Computed values

Q: What does DFT-PBEsol give for Cu2HgSiSeS2Te (Cm) (remark: without LO-TO splitting)?
A: The highest phonon wavenumber at q = 0 (without LO–TO splitting) is 445 1/cm.